First-principles data

interstitial hydrogen in amorphous indium gallium zinc oxide (In:Ga:Zn = 10:1:1), realization no. 1 of the 177-atom cell by HISS + transition-state theory with r2SCAN prefactors (remark: a learned potential made the glass; the activation energy is too high, to judge by measurements) → log10 of the diffusivity's Arrhenius prefactor in cm²/s (charge +1, 100 to 400 °C) -1.1